DFT-r2SCAN run on ScCo2Si2 [I4/mmm], (001)-oriented surface, no spin finished: work function = 3.26 eV
DFT-r2SCAN run on LuCu4In [F-43m], (100)-oriented surface finished: work function = 3.27 eV
DFT-r2SCAN run on Nb2CuAl3 [P4332], (310)-oriented surface finished: work function = 4.21 eV
DFT-r2SCAN run on Ti4Ga5 [I4/mmm], (110) surface finished: work function = 4.30 eV
DFT-r2SCAN run on BaSn2 [P-3m1], (01-11)-oriented surface finished: work function = 3.69 eV
DFT-r2SCAN run on Sr3Ni4In4 [I-43m], (110)-oriented surface, no spin finished: work function = 2.49 eV
DFT-r2SCAN run on hcp Dy [P63/mmc], (10-10) surface finished: work function = 3.32 eV; vs observed: Dy (P63/mmc): work function = 3.2 eV
DFT-PBEsol run on Zr4Zn2O [C2/m], (100) surface finished: work function = 3.91 eV
DFT-r2SCAN run on ScV2Al4 [I4/mmm], (112)-oriented surface finished: work function = 4.14 eV
DFT-r2SCAN run on CaNi5Si2 [I4/mmm], (102) surface, no spin finished: work function = 3.90 eV
DFT-r2SCAN run on GdCo2Ge2 [I4/mmm], (001) surface finished: work function = 2.76 eV
r²SCAN+rVV10 run on Ag2MoCl6 [R-3], (10-17)-oriented surface finished: work function = 6.42 eV
DFT-r2SCAN run on SrLa5In6 [Immm], (100)-oriented surface finished: work function = 3.37 eV
DFT-r2SCAN run on VRh [Cmmm], (201) surface finished: work function = 4.37 eV
DFT-r2SCAN run on Y4Ni2GaGe4 [C2/m], (201)-oriented surface, no spin finished: work function = 2.93 eV
DFT-PBEsol run on Sc5O7 [C2/m], (20-3)-oriented surface finished: work function = 3.44 eV